1. diamond cubic Si (Fd-3m), interstitial B, charge -1, C1 but nearly Cs symmetry, local vibrational mode: the 2nd highest of 3, mainly a stretch of Si-B: PBEsol at r²SCAN's lattice harmonic vibrational frequency (64-site supercell, single k-point) 593 cm^-1
2. OH-terminated amorphous SiO₂ (4.1 OH nm⁻²), band of the bend of OH bonded to Si (the 2nd highest in wavenumber of 3 such; one mode per cell) at the reacting site after the step O-H* + SiMe2(NMe2)2 → O-SiMe(NMe2)2* + CH4, 1.5 nm² per periodic cell: rev-vdW-DF2 (remark: such values missed their lab check in r2SCAN+rVV10; one small patch, and a learned potential made the glass; the product may have lower forms) harm. freq. 1056 cm^-1